DFT results

Formula & Functional & Result \\
\hline
cubic GaP (110)/tetragonal CdZnTe$_{2}$ (100) [zincblende (110)] junction & r²SCAN+rVV10 with HSE06 band edges & valence band offset of GaP with respect to CdZnTe$_{2}$ -0.194 eV; conduction band offset of GaP with respect to CdZnTe$_{2}$ 0.489 eV \\
cubic KBr (100)/hexagonal WSe$_{2}$ (0001) junction & r²SCAN+rVV10 with HSE06 band edges & valence band offset of KBr with respect to WSe$_{2}$ -1.63 eV; conduction band offset of KBr with respect to WSe$_{2}$ 2.47 eV \\